| Crystal | Symmetry | System | measured | Method | Remark | Result |
|---|---|---|---|---|---|---|
| Al₃PAs₂ | P6₃mc, no. 186 | - | - | DFT-PBEsol | - | calculated smallest direct gap 1.798 eV |
| hexagonal indium nitride | - | shear strain of +1.5% between the [11̄00] and [0001] directions | InN (wurtzite, P63mc): electron mobility 3200 cm²/(V s) (298 K, low doping) | PBEsol on HSE06 bands + SOC | doubtful: the differences between the cells may be largely numerical noise or rounding | electron mobility at 300 K (mean over directions) 5398 cm²/(V s) |